First-principles data

At the DFT-PBEsol level, BaPbZr2O6 (space group P4/mmm) (remark: doubtful) shows a me* of 0.91 m_e. According to DFT-PBEsol, Sn₂Si₃C₄Ge (space group Cm) ((001) biaxial strain, ε = +3%) (remark: doubtful: the k-mesh, or the interpolation on it, may be too coarse) has a density of electronic states g(E) within roughly 0.2 eV on either side of the Fermi level of 0.102 states/eV per atom. At the DFT-PBE level, LiZn7 (space group P-6m2) shows a density of electronic states g(E) within roughly 0.2 eV on either side of the Fermi level of 0.198 states/eV per atom. According to HSE06@PBE, TaSbO5 (space group I4mm) has a calculated minimum direct band gap of 3.821 eV. According to PET-OMat-S (machine-learned potential), TaTiSi2 (space group R-3m) (-1% biaxial strain in the (0001) plane) has a total energy per atom referenced to zero strain of 0.754 meV atom⁻¹ and an average of the two in-plane principal stresses (tension taken as positive) of -0.792 GPa. At the PBE0@PBE level, Ga₂Al₂SbPAs₂ (space group Fmm2) shows a calculated energy band gap of 2.10 eV. According to DFT-PBE, Mg₃Se₂Te (space group P3m1) has a calculated energy band gap of 1.72 eV. According to DFT-r2SCAN, vanadium niobium nitride (VNbN₂) (space group P6₃/mmc) has a density of electronic states g(E) within roughly 0.2 eV on either side of the Fermi level of 0.289 states/eV per atom. According to DFT-PBE, TaGeSi (space group I4mm) has a density of electronic states g(E) within roughly 0.2 eV on either side of the Fermi level of 0.284 states/eV per atom and an avg. Fermi velocity vF of 7.565 10⁵ m/s. When LiBr (NaCl structure, Fm-3m) at ambient pressure is measured, the band gap is 7.6 eV. At the DFT (LDA) level, rock-salt LiBr (space group Fm-3m) (at 20 GPa) shows a calculated minimum direct band gap of 6.003 eV. According to DFT-PBEsol, Ge2SiN4 (space group I-42d) (+2% biaxial strain in the (001) plane, other dimensions held) has a me* of 0.28 m_e. Experimentally, Si3N4 (c (cubic), Fd-3m) has a band gap of 4.8 eV. At the vdW-DF-cx level, willemite-II Si3N4 (space group I-43d) shows a calculated minimum direct band gap of 4.076 eV. According to DFT-PBE, Cd₅Hg₃S₇Se (space group R3m) (uniaxial strain ε = +4.5% along [0001]) has a calculated energy band gap of 0.00 eV. At the DFT (LDA) level, ZnN₄H₈Br₂ (space group C2/m) ((001) biaxial strain, ε = +1%) (remark: doubtful) shows a direction-averaged hole mass mh (harmonic mean) of 1.341 m_e. According to DFT-PBEsol, an isolated sheet of tungsten molybdenum oxide (WMoO₆) (remark: without LO-TO splitting) has a highest-frequency Γ mode without LO–TO splitting of 1046 1/cm. According to DFT-PBEsol, Pb₂GaSbO₆ (space group P4/mmm) (uniaxial strain ε = +1.5% along [110]) has a mean strain normal to the load axis of -0.394 %. As measured, InN (P63mc) has a = 3.545, c = 5.703 Å (wurtzite, 298 K) and a density of 6810 kg/m³ (wurtzite, 300 K). At the DFT-PBEsol level, wurtzite InN (space group P63mc) shows a cell length a of 3.537 Å, a lattice parameter c of 5.714 Å, a density of 6.911 g/cm³, a ⟨dNN⟩ of 2.156 Å, a shortest bond length from In to its first coordination sphere of 2.156 Å and a longest In–X distance (X = first-shell neighbor) of 2.165 Å. According to DFT-r2SCAN, manganese selenide (MnSe) (space group P6₃/mmc) (+1% [0001] uniaxial strain, lateral dimensions fixed) has a largest local spin magnetic moment μ_spin of 4.228 μ_B, a total energy per atom referenced to zero strain of 0.587 meV atom⁻¹ and a uniaxial stress (+ tensile, − compressive) of 1.335 GPa. According to HSE06@PBE, Ge₃SiO₈ (space group C2/m) (+2.25% [100] uniaxial strain, lateral dimensions fixed) has a calculated minimum direct band gap of 3.913 eV. According to AM05, TaNb3C4 (space group Pm) (on the lattice of TaNb3N4) has a density of electronic states g(E) within roughly 0.2 eV on either side of the Fermi level of 0.585 states/eV per atom. In the lab, Li4SiO4 (P21/m) shows a formation enthalpy of -543.2 kcal/mol (single crystal, 298 K). At the DFT-PBEsol level, Li₄SiO₄ (space group Cmcm) shows an enthalpy of formation of -2.44 eV atom⁻¹. According to PBE+D3, RbNaH₂O₂ (space group Pm) has a volume of 16.1 A^3/atom. At the DFT-PBE level, aluminum gallium oxide (AlGaO₃) (space group Cm) (remark: without LO-TO splitting) shows a highest-frequency Γ mode without LO–TO splitting of 759 1/cm. According to PET-OMat-S (machine-learned potential), LiMnAsO4 (space group Pnma) (-0.5% uniaxial strain along [001]) (remark: not the ground state) has a volume of 12.1 A^3/atom. According to DFT-PBE, titanium ruthenium oxide (TiRuO₄) (space group P2₁/c) ((010) biaxial strain, ε = +3%) has a magnetization M of 0.08 μB/atom. At the DFT-PBEsol level, Ga5InN6 (space group C2/m) shows a density of 7.551 g/cm³, a ⟨dNN⟩ of 2.079 Å, a cell length a of 10.08 Å, a b-axis lattice constant of 3.030 Å, a lattice parameter c of 8.699 Å and a lattice angle β of the conventional cell of 115.0 °. According to DFT-PBE, Cs5LiTe3 (space group P-62m) (at 2 GPa) has a cell length a of 9.701 Å, a lattice parameter c of 5.007 Å, a density of 4.291 g/cm³, a ⟨dNN⟩ of 3.246 Å and an average distance from the Te site to its first coordination shell of 2.706 Å. At the DFT-PBEsol level, intermetallic Hf₆CoBi₂ (space group P6̄2m) shows a volume of 20.7 A^3/atom. At the DFT-r2SCAN level, LiMgH2 (space group P4/mmm) shows a density of 1.163 g/cm³, a ⟨dNN⟩ of 2.030 Å, a cell length a of 3.729 Å and a Mg-site bond length averaged over the 4 nearest neighbours of 1.864 Å. At the DFT-PBE level, tin cadmium selenide (Sn₂CdSe₃) (space group P3̄m1) (fixed Sn₂GeSe₃ cell) (remark: doubtful) shows a density of electronic states g(E) within roughly 0.2 eV on either side of the Fermi level of 0.027 states/eV per atom. At the DFT-PBE level, PbAsO3 (space group Fm-3m) (at 2 GPa) shows a calculated minimum direct band gap of 1.194 eV. At the DFT-PBE level, MgGeN₂ (space group R3m) (pressure: 5 GPa) shows a lowest optical-branch frequency at the BZ center (negative for an imaginary mode) of 150.1 1/cm.